Computed values

With HSE06-D3(BJ)//r²SCAN+rVV10, we obtain for the reaction AlCl2* + F* → Al vacancy + AlFCl2(g) at a top Al atom (originally bonded to 5 F) on amorphous AlF3 (1.39 nm² cell) (remark: not checked against measurements; one site of one small amorphous model) a desorption energy of the etch product of 3.68 eV.
Calculations on the reaction AlI2* + F* → Al vacancy + AlFI2(g) at a top Al atom (originally bonded to 3 O and 3 F) on fluorinated α-Al<sub>2</sub>O<sub>3</sub>(0001) with 15.3 F/nm² (surface area of 1.37 nm² per cell) with HSE06-D3(BJ)//r²SCAN+rVV10 (remark: not checked against measurements) yield a desorption energy of the etch product of 1.69 eV.